Calculated properties

We ran ωB97M-V//r2SCAN+rVV10 with a CCSD(T) cluster correction on the reaction Si-H* + SiH3(NiPr2) → Si-SiH3* + HNiPr2 (ligand exchange on a hydrogen-ended surface) on Si(110):H with one H bonded to each outermost Si (in-plane supercell area 1.25 nm²) (remark: not checked against measurements) and found that its Ea from the adsorbed state is 1.24 eV, its ETS relative to separated reactants is 0.71 eV, its Eb,rev referenced to the adsorbed products is 1.00 eV and its overall reaction barrier, maximum energy rise from any state to a subsequent state, including product desorption is 1.24 eV.
We ran rev-vdW-DF2//r2SCAN+rVV10 on the reaction Sn-O-H* + SiH3(NiPr2) → Sn-O-SiH3* + HNiPr2 (next cycle's ligand exchange; following O-H* + SnCl4 → O-SnCl3* + HCl and then O-SnCl3* + H2O → O-SnCl2(OH)* + HCl and then O-SnCl2(OH)* + H2O → O-SnCl(OH)2* + HCl and then O-SnCl(OH)2* + H2O → O-Sn(OH)3* + HCl; the grafted Sn is bonded to one O and one OH of the surface) on α-cristobalite SiO2(101) with 4.9 single silanols per nm² (1.63 nm² cell) (remark: r2SCAN+rVV10 missed its lab check on barriers; a barrierless path may exist; the starting surface has a lower form) and found that its activation barrier, largest rise from a minimum to a saddle is 0.09 eV and its TS energy relative to isolated reactants is -0.66 eV.
When the etch step HCl(g) → Cl (on 1 Ti) + H (on 1 O), with the surface's Ti-F formed (HCl splitting its H-Cl bond, starting over Ti and O) on fluorinated anatase TiO2(001), with 4.7 terminal F per nm² (1.28 nm² cell) is calculated with HSE06-D3(BJ)//r2SCAN+rVV10 (remark: not checked against measurements), the Ea from the adsorbed state is 0.19 eV, the transition state energy with respect to the separated reactants is 0.01 eV, the reverse activation barrier, Ea,rev is 0.61 eV and the effective barrier, defined as the largest rise from any state to a later state is 0.19 eV.
We ran r2SCAN+rVV10 on the reaction SiH2Cl2(g) + H* → SiH2Cl* + HCl(g) (exchange with a surface group; the molecule's Cl atom bonds to the surface group's H atom, and the rest of the molecule stays on the surface) at a surface In atom on hydrogen-terminated InN(0001) surface (0.75 ML H coverage, 1.30 nm² surface cell) (remark: not checked against measurements; other bonds change too) and found that its Ea from an intermediate is 1.38 eV, its ETS relative to separated reactants is 0.10 eV, its reverse barrier relative to an intermediate state is 0.98 eV and its overall reaction barrier, maximum energy rise from any state to a subsequent state, including product desorption is 1.81 eV.